monoclinic ordered Rb1.5Na0.5AgSb (space group Pm, No. 6) by r2SCAN+rVV10 → calculated minimum direct band gap with spin-orbit coupling 1.38 eV
Fr2NaI (space group P4/mmm) by r2SCAN+rVV10 → C_abs/V of a small sphere in water (400–700 nm) 20 μm²/μm³, C_abs/V of a small sphere in water (700–1350 nm) 30 μm²/μm³
Yb3Pd (space group Pnma) by DFT-r2SCAN → unscreened plasma frequency 1.75 eV, rms Fermi velocity ⟨v_F²⟩^(1/2) 2.03 ×10⁵ m/s, λ × ρ0 35.3 ×10⁻¹⁶ Ω m², minimum plasma frequency 1.39 eV, ωp,max 2.00 eV, ρλ along the most favorable axis 29.0 ×10⁻¹⁶ Ω m²
cubic CuZnCr4Se8 (space group F-43m, No. 216) by DFT-r2SCAN → 4p orbital population per Se atom (occupied states) 4.7, EF-referenced center of mass of the occupied Se 4p partial DOS -2.97 eV